First-principles data

crystal & symmetry & case & theory & remark & result \\
\hline
YScIn$_2$N$_4$ & Pmmm & - & PBEsol & - & calculated energy gap between occupied and unoccupied states 0.021 eV \\
HfTiS$_2$Se$_2$ & - & 2D form, under -1.6% of biaxial strain in its plane & PBEsol & - & calculated energy gap between occupied and unoccupied states 0.000 eV \\
PtSSe & P3m1 & Bi atom occupying a Pt lattice site (BiPt) (next to 6 Se), 1 in 8 & HSE06 & doubtful: the step to a band edge, which was taken from another method's bands, may not hold here & calculated energy gap between occupied and unoccupied states 0.000 eV \\
CdHgSe$_2$ & P$\bar{4}$m2 & Bi atom occupying a Se lattice site (BiSe), 25% Bi & WC & - & calculated energy gap between occupied and unoccupied states 0.000 eV \\
WSeTe & P63mc & neutral Te interstitial, 24-atom cell & rev-vdW-DF2 & doubtful: the cell, or its vacuum, may be too small for this result & calculated energy gap between occupied and unoccupied states 0.000 eV \\
Ga$_3$Al$_3$As$_5$Sb & P3m1 & Si atom occupying a Ga lattice site (SiGa) (site 2 of 3), 11.1% Si & PBE & - & calculated energy gap between occupied and unoccupied states 0.000 eV \\
In8TeSSe6 & P3m1 & - & rVV10 & - & calculated energy gap between occupied and unoccupied states 0.024 eV \\
TaNb$_5$N$_6$ & Pmm2 & neutral missing Nb atom (VNb) (site 1 of 3), 24-atom cell & PBE & doubtful: the moment doesn't fit the electron count, so bands are partly filled on this k-mesh & calculated energy gap between occupied and unoccupied states 0.000 eV \\
Ga$_3$AlAs$_4$ & P$\bar{4}$m2 & Fe atom occupying a Ga lattice site (FeGa) (site 2 of 2), under +1% of biaxial strain in the (001) plane, 1 in 12 & PBEsol & doubtful: the moment doesn't fit the electron count, so bands are partly filled on this k-mesh & calculated energy gap between occupied and unoccupied states 0.000 eV \\
Ga$_3$AlAs$_2$Sb$_2$ & R3m & neutral As on the Ga site (AsGa) (next to 3 As and 1 Sb), 32-atom cell & PBE & - & calculated energy gap between occupied and unoccupied states 0.000 eV \\
InGaSbAs & P3m1 & neutral As on the Ga site (AsGa), 36-atom cell & HSE06 & - & calculated energy gap between occupied and unoccupied states 0.000 eV; total spin magnetic moment of the cell 0.014 μ_B; largest local spin magnetic moment μ$_{spin}$ 0.001 μ_B \\
WMoSe$_2$Te$_2$ & P3m1 & neutral Te on the W site (TeW), 24-atom cell & LDA & - & calculated energy gap between occupied and unoccupied states 0.000 eV \\
GaB$_2$P$_3$ & Cmc2$_1$ & Si atom occupying a B lattice site (SiB) (site 2 of 2), 12.5% Si & PBE & - & calculated energy gap between occupied and unoccupied states 0.000 eV \\
Sn$_2$ZrPtS$_4$Se$_4$ & - & neutral Sn on the Se site (SnSe) (next to 2 Sn and 1 Zr) in a sheet, 36-atom cell & HSE06 & doubtful: the step to a band edge, which was taken from another method's bands, may not hold here & calculated energy gap between occupied and unoccupied states 0.288 eV \\
ordered Ba$_{0.5}$Sr$_{0.5}$HfO$_3$ & Cmmm & neutral interstitial O, 30 atoms/cell & HSE06@PBE & - & calculated energy gap between occupied and unoccupied states 2.677 eV; total spin magnetic moment of the cell 2 μ_B; largest local spin magnetic moment μ$_{spin}$ 0.703 μ_B \\
Al$_3$PAs$_2$ & P3m1 & neutral missing P atom (VP), 24-atom cell & HSE06+D3(BJ) & - & calculated energy gap between occupied and unoccupied states 0.000 eV \\